1. CsAs3O8 (C2/c): DFT-HSE06 calculated least direct gap 4.65 eV, density 4.55 g/cm³, energy above competing phases -47 meV/atom
2. tellurobismuthite (bismuth telluride): r2SCANh calculated least direct gap 1.27 eV, density 7.33 g/cm³, energy above competing phases -62 meV/atom [observed: smallest direct gap 0.18 eV, density 7.862 g/cm³ (tellurobismuthite, Bi2Te2S type, 298 K, X-ray diffraction)]
3. Ba3Ga4O9 (P-1): DFT-HSE06 calculated least direct gap 4.76 eV, density 5.15 g/cm³, energy above competing phases -30 meV/atom
4. Na2HgSiSe4 (I-42m): DFT-HSE06 calculated least direct gap 2.41 eV